Computed values

[rVV10] Li2TeIBr5 [Cm, #8], -1% strain applied along the [100] axis: volume = 29 Å³ per atom
[HSE06] Sn5Ge4Si3 [Cm, #8]: volume = 27 Å³ per atom
[mBEEF] FeIr2Rh [I-4m2, #119], at 4 GPa: volume = 13 Å³ per atom
[HISS+SOC] Ga2AlN2P [Imm2, #44]: volume = 13 Å³ per atom